DFT results

- ordered In0.5Al0.5Te (space group #12): PBEsol (remark: without LO-TO splitting) highest Γ-point phonon frequency 350 cm^-1
- AgAs3 (space group #166): optB88-vdW volume per atom 20.9 Å³/atom
- Cu2HgIn2Se3S2 (space group #8): PBEsol heat of formation -0.40 eV atom⁻¹
- Ti2HfNbC4 (space group #99), in the Ti2TaNbC4 lattice: OFR2 calculated band gap Eg 0.00 eV
- CsRbCdZn2O4 (space group #8): r2SCAN heat of formation -1.43 eV atom⁻¹
- ordered Al0.5In0.25Ga0.25 (space group #123): HSE06 heat of formation 0.14 eV atom⁻¹
- Rb2TlRhF6 (space group #225): PET-OMat-S+D3(BJ) (machine-learned potential) (remark: without LO-TO splitting) highest Γ-point phonon frequency 488 cm^-1
- Sc4Pt3 (space group #166): SevenNet-l3i5 (machine-learned potential) elastic stiffness constant C44 17.79 GPa, polycrystalline Poisson's ratio ν (Hill average) 0.388, longitudinal sound speed in the polycrystalline material 3.500 km s⁻¹, transverse wave speed cT in a polycrystalline solid 1.499 km s⁻¹, Debye temperature from elastic constants 185.0 K
- ordered Zr0.5Ti0.5Zn2 (space group #216), biaxially strained by +2.25% in the (001) plane, cell otherwise fixed: r2SCAN electronic density of states near the Fermi level (within about 0.2 eV) 0.389 states/eV per atom, spin polarization P close to the Fermi level 10.41 %, largest local magnetic moment (spin contribution) 1.543 Bohr magnetons, elastic strain energy 12.85 meV atom⁻¹, average of the two in-plane principal stresses (tension taken as positive) 5.519 GPa
- Y6BiO12 (space group #148), under uniaxial strain of -0.8% in the [0001] direction: MACE-MPA-0 (machine-learned potential) elastic strain energy 0.536 meV atom⁻¹, applied uniaxial stress (σ > 0 for tension) -1.512 GPa
- FrYSe2 (space group #166), under uniaxial strain of +1.6% in the [11-20] direction: mBEEF volume per atom 34.3 Å³/atom
- Li5PS (space group #123): HSE06 volume per atom 13.9 Å³/atom
- Na2PbSnCl6 (space group #146): HSE06+BSE electron–hole binding energy of the lowest direct excitonic state 0.789 eV, photon energy of the first optically allowed exciton resonance 3.535 eV, n(589 nm) with excitonic effects 2.241
- ordered Mg0.6Zn0.4O (space group #166), ε_biax = +0.8% in the (0001) plane: rigid-ion Morse (force field) volume per atom 9.4 Å³/atom
- chromium diarsenide (space group #194): PBEsol volume per atom 16.7 Å³/atom
- La2OSeF2 (space group #166): PBEsol lowest optical phonon frequency at Γ (imaginary shown as negative) 55.66 cm^-1, average ε∞ 5.027, directionally averaged long-wavelength refractive index 2.242, birefringence (ne − no) -0.056
- TiMnRhSi (space group #216): r2SCAN CBM effective mass 0.56 m0
- NbHf2SiC4 (space group #156): r2SCAN+D3(BJ) heat of formation -0.19 eV atom⁻¹
- VNO2F6 (space group #65): HSE06+D3(BJ) lowest optical phonon frequency at Γ (imaginary shown as negative) 26.93 cm^-1
- ordered Ga0.75Al0.25P0.25As0.75 (space group #25): HSE06 calculated band gap Eg 1.88 eV
- ordered Cd0.5Zn0.5S0.75Te0.25 (space group #160): PET-OMAD-S+D3(BJ) (machine-learned potential) G_VRH 18.31 GPa, isotropic Young's modulus in the Voigt–Reuss–Hill (VRH) scheme 50.08 GPa, elastic stiffness constant C11 87.99 GPa, elastic stiffness constant C12 48.15 GPa, elastic stiffness constant C13 43.74 GPa, elastic stiffness constant C33 124.0 GPa
- ordered Sr2Cd0.5Hg0.5As2 (space group #8), ε_biax = +1% in the (001) plane: HSE06 calculated band gap Eg 0.85 eV
- lithium tetrathiophosphate (space group #215): LAK heat of formation -1.11 eV atom⁻¹
- ZnLuGaSe2STe (space group #1): PET-MAD-S 1.6 (machine-learned potential) volume per atom 27.1 Å³/atom
- Sr2AlNbO6 (space group Fm-3m), +2% biaxial strain in the (001) plane: HSE06 volume per atom 12.0 Å³/atom
- Pb3Sn3Se2Te4 (space group C2/m), -1.5% biaxial strain in the (010) plane: HSE06 calculated direct band gap 0.407 eV
- ordered BaI0.5Br1.5 (space group #115): RPA@r2SCAN BaI2–BaBr2 mixing energy (Fm-3m endmembers as reference) 20.46 meV atom⁻¹
- MgB2SeS3 (space group #8), ε_biax = +0.75% in the (100) plane: r2SCAN calculated direct band gap 2.441 eV
- BaMn2Bi2 (space group #164): HISS (remark: not the ground state; doubtful) calculated band gap Eg 0.31 eV
- SbNO (space group #9), ε_biax = +1% in the (001) plane: PET-OMat-S (machine-learned potential) (remark: without LO-TO splitting) highest Γ-point phonon frequency 814 cm^-1
- Hf4GaPC2 (space group #187): r2SCAN lowest optical phonon frequency at Γ (imaginary shown as negative) 69.86 cm^-1
- L12 ZrRh3 (space group #221), ε_biax = +3.6% in the (111) plane: r2SCAN-L calculated band gap Eg 0.00 eV